Zn solute at the Σ9 (114)[1-10] STGB in bcc W, solute in place of W, solute density per area 2.35 nm⁻² by PBEsol + Landauer transport (remark: the same calculation in r2SCAN missed its lab check on pure metals' clean boundaries; may not be converged) → specific resistance added to the clean boundary's -0.020 fΩ m², specific resistance 1.21 fΩ m², mean electron reflection probability 53.5 %, Landauer conductance per area 0.4429 ×10¹⁵ S/m²
thermal ALD of MoSi2 on Mo/Si-terminated tetragonal MoSi2(110) from MoF5, then SiHCl3, then H2, doses: 10 Pa for 2 s then 100 Pa for 10 s then 100 Pa for 10 s, with 5 s purges by a mean-field microkinetic model on optB88-vdW//rev-vdW-DF2 (worse than guessing on published processes) (remark: this model missed its lab check; growth from the precursor alone may be false; some by-products' volatility is assumed; self-limited growth; the outcome rests on a by-product's vapour pressure, which is very unsure) → net Mo growth per cycle (200 °C) 6.3 atoms/nm², net Si growth per cycle (200 °C) 13 atoms/nm²
transition state in the aqueous oxidation of the Si-Si bond of SiH(OSiH3)2-SiH3 (a cluster model of silicon's native oxide) by H2SO5, 3 further explicit waters, etchant at 1 mol/L, its parts already together, one-step oxidation; at this point: 2 Si-O bonds form, Si-Si breaks, O-O breaks and 2 H transfers by B3LYP-D4/C-PCM → Si-Si distance (bond to the leaving group) 2.359 Å, magnitude of the imaginary frequency 389 cm-1, Si-O distance (forming bond) 2.065 Å, angle between the forming bond and the bond to the leaving group 83 degrees
hydroxylated wurtzite ZnO(0001), with 5.6 bridging OH per nm², ordered monolayer of the silanetriol C8H20O3Si (O-H* + R-Si(OH)3 → O-Si(OH)2R* + H2O, R = octyl), areal density 3.7 nm⁻², 2-molecule supercell by optB88-vdW on rev-vdW-DF2 geometries (remark: not checked against measurements; the polar slab has an unscreened field; the silanes aren't cross-linked; protons moved, so the layer isn't quite the equation's product; includes a rearrangement of the surface) → reaction energy per molecule (from the uncoated surface and the gas, negative if favourable) -2.42 eV
Si3H8* → SiH3SiH2SiH2* + H* over RuSi(110) in the CsCl structure type, Ru/Si-terminated, carrying 2.1 TMM/nm², 0.97 nm² cell, tmm: trimethylenemethane by r²SCAN+rVV10//rev-vdW-DF2 (remark: the same calculation in rev-vdW-DF2 missed its lab check on clean surfaces' barriers) → energy of the transition state relative to the gas-phase reactant -2.71 eV, energy of the transition state less that on the clean surface, both relative to the gas 0.74 eV
cubic ordered Mg0.25Zn0.75Se [P-43m, No. 215], N_Se center, ordered structure, atoms exchanged with the bulk elements by r²SCAN with HSE06 band edges (remark: not checked against measurements) → formation energy with Fermi level in mid gap 2.50 eV, most stable charge with Fermi level in mid gap -1 e
aqueous Ge–O cleavage of GeH3-OH by the HF/H3O⁺ pair, 1 M pre-complexed etchant, +3 explicit H2O, associative route by ωB97M-V/C-PCM//B3LYP-D4 (remark: this method missed its lab check) → Gibbs energy of the reactant complex relative to the separated reactants (25 °C) 6.2 kJ/mol
m-hafnium(IV) oxide, F_O–In_Hf center, ground-state configuration in each charge state by HSE06 (remark: its two charges lie on unlike sites or axes; not checked against measurements) → transition level above the valence band top at a hydrostatic volume change of -1.5% (0/-2) 5.309 eV, transition level above the valence band top at a hydrostatic volume change of +1.5% (0/-2) 5.220 eV, transition level above the valence band top at -2% biaxial strain in the (001) plane (0/-2) 5.268 eV, transition level above the valence band top at +2% biaxial strain in the (001) plane (0/-2) 5.241 eV, transition level above the valence band top at -1% strain under uniaxial stress along [100] (0/-2) 5.265 eV, transition level above the valence band top at +1% strain under uniaxial stress along [100] (0/-2) 5.243 eV
(111) face of bare nickel, ordered monolayer of the phosphonic acid C6H7O3P (R-PO(OH)2 → RPO3H* + ½ H2, R = phenyl), areal density 3.21 nm⁻², 1-molecule supercell by BEEF-vdW on rev-vdW-DF2 geometries (remark: not checked against measurements) → reaction energy per molecule (from the uncoated surface and the gas, negative if favourable) -1.14 eV, work function of the uncoated surface 5.28 eV
Zr atom inserted into amorphous Mo2C, starting positions at the largest voids, after relaxation, mean over sites by RPBE on r²SCAN geometries (remark: not checked against measurements; a learned potential made the glass) → solution energy (against bulk Zr) 0.20 eV
zinc-blende gallium monoarsenide [F-43m, No. 216], B_Ga–Cu_Ga center, charge -1, Cs symmetry, local vibrational mode: the 3rd highest of 3 by r2SCAN → share of the mode's kinetic energy (on the defect's B) 0.94, share of the mode's kinetic energy (on an As 2.19 Å from the defect's B, the higher in share of 2 such) 0.02, share of the mode's kinetic energy (on an As 2.19 Å from the defect's B, the lower in share of 2 such) 0.02, angle of the motion from a ⟨110⟩ direction (for the defect's B) 2 degrees
amorphous phase of La2Si2O7, reaction La-O + HBr → La-Br + H-O of one molecule with one La-O bond, for cleavage of one typical La–O bond of length 2.64 Å, La center bound to 8 O, departing O bound to 1 Si and 3 La, angles at O of 94°, 98° and 113° to the bond by r²SCAN+rVV10 (remark: a learned potential made the glass; other bonds change too; the molecule falls apart with no barrier; the attacked bond doesn't fully break) → zero-point correction to the reaction energy (from the free gas and the empty glass) 0.14 eV